First-principles data

Task: estimate the r2SCAN meta-GGA result for Ge2 Mn1 Ti1 V1 Zr1 (No. 26).
Answer: shear modulus 82 GPa and Young's modulus 202 GPa

Q: What does r2SCAN meta-GGA give for MnNiGa (I4mm)?
A: The largest atomic moment is 3.78 μB, the magnetisation is 1.29 T, the size of the spin polarisation at Fermi level is 13 % and the lead of parallel spins over the best other order is 8 meV per magnetic atom.

Q: What does r2SCAN meta-GGA give for the (0001) surface of BaIn2Ge6As2 (P63/mmc)?
A: The work function is 1.5 eV.

Q: What does r2SCAN meta-GGA give for Mg3 N3 Sc1 (No. 10)?
A: The density is 2.91 g/cm³, the energy above competing phases is 115 meV/atom and the cohesive energy is 4.53 eV/atom.